## orthorhombic LaCuHgAu (Amm2), (1,1) superlattice
vdW-DF-C09 results
D(E) averaged from about 0.4 eV below to about 0.4 eV above EF: 0.578 states/eV per atom

## trigonal PdPt2NiSiGe (P3m1), (1,1) superlattice
r²SCAN results
D(E) averaged from about 0.4 eV below to about 0.4 eV above EF: 0.314 states/eV per atom

## orthorhombic ordered ZrIr2Sn0.5Si0.5 (Amm2), (1,1) superlattice
MS2 results
D(E) averaged from about 0.4 eV below to about 0.4 eV above EF: 0.561 states/eV per atom

## TaNbMn2Fe2 (Pmma), 2 + 2 superlattice
GGA-PBEsol results
D(E) averaged from about 0.4 eV below to about 0.4 eV above EF: 1.408 states/eV per atom

## PtAuAg2 (R3m)
GGA-PBEsol results
D(E) averaged from about 0.4 eV below to about 0.4 eV above EF: 0.355 states/eV per atom

## BaNiPdGa (P2/m), 1 + 1 superlattice
GGA-PBEsol results
D(E) averaged from about 0.4 eV below to about 0.4 eV above EF: 0.556 states/eV per atom

## orthorhombic La2Y2GePTe2 (Cmmm), (1,1) superlattice
GGA-PBEsol results
D(E) averaged from about 0.4 eV below to about 0.4 eV above EF: 0.336 states/eV per atom

## orthorhombic ZrVCN (Pmma)
LDA results
D(E) averaged from about 0.4 eV below to about 0.4 eV above EF: 0.528 states/eV per atom

## L12 TiCo3 (Pm-3m)
GGA-PBEsol results
D(E) averaged from about 0.4 eV below to about 0.4 eV above EF: 1.253 states/eV per atom
spin polarization around the Fermi energy: -42.43 %
max. atomic spin moment ms: 0.947 Bohr magnetons

## tetragonal ordered TiZn0.5Cd0.5Mg2 (P4/mmm), (2,2) superlattice
TASK results
D(E) averaged from about 0.4 eV below to about 0.4 eV above EF: 0.725 states/eV per atom

## rhombohedral Cd2ScN (R-3m)
LDA results
D(E) averaged from about 0.4 eV below to about 0.4 eV above EF: 0.672 states/eV per atom

## A15 Nb3Sn (Pm-3n)
r²SCAN results
D(E) averaged from about 0.4 eV below to about 0.4 eV above EF: 1.125 states/eV per atom

## hexagonal Cr3Sn (P63/mmc)
r²SCAN results
D(E) averaged from about 0.4 eV below to about 0.4 eV above EF: 0.928 states/eV per atom

## CrRu2Ga2 (I4/mmm)
GGA-PBEsol results
D(E) averaged from about 0.4 eV below to about 0.4 eV above EF: 0.646 states/eV per atom
spin polarization around the Fermi energy: 75.77 %
highest Γ-point phonon frequency of the simulation cell: 290.5 cm^-1
max. atomic spin moment ms: 2.048 Bohr magnetons

## monoclinic HfTiWAl2Ga (Cm), (1,1) superlattice
rSCAN results
D(E) averaged from about 0.4 eV below to about 0.4 eV above EF: 0.596 states/eV per atom

## tetragonal La2Lu2SiGeO (P4/mmm), (2,2) superlattice
HSE12s results
D(E) averaged from about 0.4 eV below to about 0.4 eV above EF: 0.622 states/eV per atom

## hexagonal ordered Cs2.5K0.5As (P-6m2)
rSCAN results
D(E) averaged from about 0.4 eV below to about 0.4 eV above EF: 0.406 states/eV per atom

## orthorhombic ordered ScHf2As0.5P0.5 (Amm2), (1,1) superlattice
GGA-PBEsol results
D(E) averaged from about 0.4 eV below to about 0.4 eV above EF: 0.801 states/eV per atom

## AgCuCoSn (Pmmm)
r²SCAN results
D(E) averaged from about 0.4 eV below to about 0.4 eV above EF: 0.660 states/eV per atom

## cubic LaYOs4 (F-43m), (1,1) superlattice
GGA-PBEsol results
D(E) averaged from about 0.4 eV below to about 0.4 eV above EF: 1.116 states/eV per atom
VRH shear modulus G: 12.50 GPa
Young's modulus E in the Hill approximation: 36.78 GPa
highest Γ-point phonon frequency of the simulation cell: 203.8 cm^-1
Hill-averaged Poisson ratio: 0.471

## CoPdNi6Ge4 (P4mm), 1 + 1 superlattice
r²SCAN results
D(E) averaged from about 0.4 eV below to about 0.4 eV above EF: 0.443 states/eV per atom

## rhombohedral BaSrRuNbO6 (R-3m), (2,2) superlattice
GGA-PBEsol results
D(E) averaged from about 0.4 eV below to about 0.4 eV above EF: 0.331 states/eV per atom
spin polarization around the Fermi energy: -38.78 %
max. atomic spin moment ms: 0.791 Bohr magnetons

## tetragonal ordered Ba0.5Sr0.5Zn2Bi2 (P4/mmm), (1,1) superlattice
HSE06 results
D(E) averaged from about 0.4 eV below to about 0.4 eV above EF: 0.232 states/eV per atom

## rhombohedral Y3Sc3Zn2N2 (R-3m), (2,2) superlattice
LDA results
D(E) averaged from about 0.4 eV below to about 0.4 eV above EF: 0.806 states/eV per atom

## tetragonal CoSiGe (P4/nbm), (2,2) superlattice
r²SCAN results
D(E) averaged from about 0.4 eV below to about 0.4 eV above EF: 0.367 states/eV per atom

## orthorhombic Ta2Nb2FePt (Cmmm), (2,2) superlattice
TASK results
D(E) averaged from about 0.4 eV below to about 0.4 eV above EF: 0.900 states/eV per atom

## TaNbS4 (P-6m2), 1 + 1 superlattice
HSE06+D3(BJ) results
D(E) averaged from about 0.4 eV below to about 0.4 eV above EF: 0.560 states/eV per atom

## orthorhombic VW3 (Immm)
LDA results
D(E) averaged from about 0.4 eV below to about 0.4 eV above EF: 0.468 states/eV per atom

## tetragonal ordered Hf1.5Zr1.5Ru2Ir (P4/mmm), (1,1) superlattice
HSE12s results
D(E) averaged from about 0.4 eV below to about 0.4 eV above EF: 0.377 states/eV per atom

## cubic CdHfPd2 (Fm-3m)
HSE06 results
D(E) averaged from about 0.4 eV below to about 0.4 eV above EF: 0.466 states/eV per atom

## orthorhombic MoSi (Pnma)
HSE06 results
remark: doubtful: the average over energy may be far from the value at the Fermi level itself, and can even change the other way
D(E) averaged from about 0.4 eV below to about 0.4 eV above EF: 0.264 states/eV per atom

## tetragonal VCoSi2 (P4/nmm)
HISS results
D(E) averaged from about 0.4 eV below to about 0.4 eV above EF: 0.277 states/eV per atom